DFT results

rev-vdW-DF2 predicts that NH3 on Si-terminated MnP-type RhSi(011), axes b < a < c (remark: this method missed its lab check on binding energies) has a Gibbs free energy change on adsorption (harmonic) at 200 °C and 10 Pa of -0.01 eV, a Gibbs free energy change on adsorption (harmonic) at 300 °C and 10 Pa of 0.21 eV and a Gibbs free energy change on adsorption (harmonic) at 400 °C and 10 Pa of 0.43 eV. r2SCAN on r2SCAN+rVV10 geometries predicts that La in place of Hf paired with a vacancy of O at the 180° domain wall on (010) in polar orthorhombic (Pca21) HfO2 (with the tetragonal pattern reversed and the polar layers in register, which is locally Pbca, charge +1, defect at (0, 0, 0) and (0.25, -0.25, -0.25) of the non-polar parent's cell, 3-fold O site, one defect per 53 Å² of wall, wall moving with oxygen crossing the cation plane) (remark: not checked against measurements) has a domain-wall propagation barrier in the absence of the defect, at equal wall area of 0.856 eV. HSE06 ΔSCF on r2SCAN+rVV10 geometries predicts that a C atom (in C7H12HfN; bonded to H, 2 C and Hf; one of 5 alike) of the adsorbed product of the step O-Hf(C5H5)(NMe2)2* + H2 → O-HfH(C5H5)(NMe2)* + HNMe2 (earlier: HfCp(NMe2)3 binds at O-H and loses NMe2 as HNMe2) on OH-terminated α-cristobalite SiO2(101) bearing 4.9 single Si–OH groups per square nanometer (adsorption density 0.61 nm⁻²) (remark: not checked against measurements; the product may have lower forms) has a carbon 1s core-electron binding energy shift (ΔCEBE) relative to C bonded to H, 2 C and Hf in tris(dimethylamino)cyclopentadienyl hafnium vapor of 0.41 eV. HSE06 on r2SCAN geometries predicts that a Zn atom (bonded to 4 O; 3.50 Å from the defect) at an O vacancy holding one H (charge +1; as H on metal; the missing O was bonded to 3 Ga; nearest metals Ga at 1.7 Å, Ga at 2.0 Å, Ga at 2.7 Å, Zn at 3.2 Å and Zn at 3.2 Å) in amorphous gallium zinc oxide with an atomic Ga:Zn ratio of 1:1 (remark: such values missed their lab check; a learned potential made the glass) has an electric quadrupole interaction constant C_Q(⁶⁷Zn) of 16.6 MHz. r2SCAN on HSE06 geometries predicts that H at an interstitial site adjacent to a Sn vacancy (H_i–V_Sn) in tetragonal rutile SnO2 (charge -2, spin 1/2, about C1 symmetry, nucleus: O with 2 Sn at 2.07 to 2.10 Å, with the most spin) (remark: in a test radical the isotropic part was over 25% off the all-electron value) has an isotropic ¹⁷O HFCC of -99.8 MHz and an A_dip(¹⁷O) (A∥ = A_iso + 2A_dip) of -125 MHz. HSE06 on r2SCAN+rVV10 geometries predicts that orthorhombic antipolar Hf0.5Zr0.5O2 (space group No. 61, Pbca) containing titanium on 6.25% of its cation sites (polar-phase (001) in-plane lattice, ε_∥ = -1%, this phase in its lowest-energy epitaxial orientation, single quasirandom Hf15Zr15Ti2O64 supercell) (remark: not checked against measurements) has a computed energy band gap (counting any defect levels) of 4.7 eV. rev-vdW-DF2//r2SCAN+rVV10 predicts that the reaction N-H* + Hf(NMe2)4 → N-Hf(NMe2)3* + HNMe2 (Hf(NMe2)4 = tetrakis(dimethylamido)hafnium) at a full inhibitor layer of 2,2,6,6-tetramethyl-3,5-heptanedione (enol) (bound by Hthd + NH2* → C11H19O2* + NH3; 1.7 per nm²), less one molecule per cell, on a-Si3N4 with 4.3 NH2/nm² and 4.3 NH/nm² (1.16 nm² supercell) (remark: not checked against measurements; its edge-sharing tetrahedra may be unusually reactive; one patch of a glass that a learned potential made; the reference layer relaxed to a lower form; the slab has a lower form) has an apparent activation energy relative to the separated reactants of 0.28 eV, an activation energy from the adsorbed state of 1.21 eV, a change in transition-state energy due to the inhibitor (inhibited − uninhibited, most favorable site on each) of 0.91 eV, an E(adsorbed products) − E(separated reactants) of -0.58 eV and an overall energy change of reaction from isolated reactants to isolated products of -0.21 eV. PBEsol ΔSCF on r2SCAN geometries gives a B substitutional (B_Si) in Si (charge -1, atom: Si with 1 B at 2.08 Å and 3 Si at 2.39 Å, 2.1 Å from the defect) (remark: such values missed their lab check; one k-point can split like atoms by about 0.3 eV; the frozen core may make Si's shifts 10 to 20% too large) a binding-energy shift of the Si 2p photoemission peak from its position in the defect-free material of -0.29 eV. HSE06 (relaxed in HSE06) gives O interstitial in amorphous In-Ga-O (In:Ga = 3:1) (site with a peroxide local minimum at q = 0, O–cation distances 2.20 Å (In) and 2.24 Å (In) at one end, 1.89 Å (Ga) and 2.14 Å (In) at the other, E_F = E_VBM + E_g, w.r.t. ½O2) (remark: a learned potential made the glass; not checked against measurements, and a related check on crystals missed; one site in one model) a formation energy in charge state 0 of 0.69 eV, a formation energy in charge state -1 of 0.35 eV and a formation energy in charge state -2 of -0.50 eV. ωB97X-D3(BJ) gives the metathesis reaction Ta(CH3)3Cl2 + Si2H6 → TaH(CH3)2Cl2 + CH3SiH2SiH3 in the gas phase a reaction entropy ΔS_r (298 K, 1 bar) of 21.6 J/(mol K) and a ZPE correction to ΔH_rxn of 3.5 kJ mol⁻¹. rev-vdW-DF2//r2SCAN+rVV10 predicts that the reaction 1/2 O2(g) → O(surface) on initially clean Al(100) after adsorption of 3.1 O atoms per nm² (1.27 nm² surface cell) (remark: r2SCAN+rVV10 missed its lab check; a rebuilt layer, which a real surface needn't reach) has a mean ΔE_rxn from zero up to this coverage of -4.59 eV and an incremental reaction energy, averaged from 0.8 per nm² up to this coverage of -4.72 eV. CCSD(T)//ωB97X-D3(BJ) predicts that the gas-phase dissociative ionization e⁻ + ReO2H → ReO2 + H⁺ + 2 e⁻ (remark: not checked against measurements; a ground state's spin is unsure) has a 0 K thermochemical threshold energy of 16.86 eV.